Computed values

HSE06 hybrid DFT predicts that a neutral vacancy on the Sb sublattice in Au<sub>2</sub>GeSb [R-3m] (28-atom cell, from the pure elements) (remark: doubtful: it includes the strain energy of another functional's geometry) has an energy of formation of 0.61 eV.
DFT (PBEsol) gives Sr<sub>3</sub>In<sub>4</sub>Ge<sub>2</sub> [C2/m] (remark: without LO-TO splitting) a top zone-centre optical mode of 175 cm⁻¹.
vdW-DF-cx predicts that neutral Pd on the Mo site in PdMoP<sub>2</sub> [P6<sub>3</sub>/mmc] (32-atom cell) has a D(E) averaged from about 0.4 eV below to about 0.4 eV above E<sub>F</sub> of 0.402 states/eV per atom.
HSE06 hybrid DFT predicts that the ZnIn<sub>4</sub>P<sub>4</sub>S (11-20) surface [R3m] (4.1 Å film) has a theoretical band-gap energy of 2.46 eV.
HSE06 hybrid DFT gives the Na<sub>2</sub>BaSiSe<sub>4</sub> (100) surface [I-42m] (3.7 Å film) a surface energy γ of 0.34 J m⁻².
r2SCAN meta-GGA predicts that an atomically thin sheet of ordered BiSbS<sub>1.5</sub>Se<sub>1.5</sub> has a theoretical maximum bandgap in the neighbourhood of the Fermi energy of 1.217 eV and a theoretical energy separation between the highest filled and lowest empty states of 1.217 eV.
rev-vdW-DF2 gives ordered SnS<sub>0.75</sub>Se<sub>0.25</sub>Te [P3m1] a D(E) averaged from about 0.4 eV below to about 0.4 eV above E<sub>F</sub> of 0.317 states/eV per atom.
DFT (PBEsol) gives Cd<sub>4</sub>OF<sub>6</sub> [P4<sub>2</sub>/nmc] a theoretical maximum bandgap in the neighbourhood of the Fermi energy of 1.879 eV and a theoretical energy separation between the highest filled and lowest empty states of 1.879 eV.
r2SCAN+SOC gives substitutional Al on the Ge site (site 1 of 8) in TaNb<sub>2</sub>MoGe<sub>8</sub> [Pm] (1 in 16) a D(E) averaged from about 0.4 eV below to about 0.4 eV above E<sub>F</sub> of 0.490 states/eV per atom.
HSE06 hybrid DFT gives the neutral C interstitial in Y<sub>8</sub>Ge<sub>5</sub>Te [I-4] (28-atom cell, from the pure elements) (remark: doubtful: it includes the strain energy of another functional's geometry) an energy of formation of 0.86 eV.
HSE06 hybrid DFT predicts that the YSc<sub>2</sub>Pd<sub>4</sub>Zn (11-20) surface [R-3m] (11.4 Å film) has a D(E) averaged from about 0.2 eV below to about 0.2 eV above E<sub>F</sub> of 0.557 states/eV per atom.
BLYP gives the (001) surface of CaNi4Ge6 [I-42m] (13.1 Å film) a D(E) averaged from about 0.2 eV below to about 0.2 eV above E<sub>F</sub> of 0.445 states/eV per atom.
HISS gives a neutral vacancy on the Ba sublattice in BaVO<sub>2</sub>H [P4/mmm] (30-atom cell) a total spin magnetic moment of the cell of 10 μB and a maximum local spin moment of 1.581 μB.
HISS gives the NaHgPS<sub>4</sub> (100) surface [I-4] (15.9 Å film) (remark: doubtful: the cells may differ in a second way, such as a distortion that only some of them made, so their differences needn't come from the stated change) a theoretical band-gap energy of 3.79 eV.
WC gives hafnium germanate (HfGeO<sub>4</sub>) [P-42<sub>1</sub>m] an average electron effective mass of 0.42 mₑ.
r2SCAN meta-GGA predicts that Ir<sub>3</sub>Zn [I4/mmm] has an average volume per atom of 14.0 Å3/atom.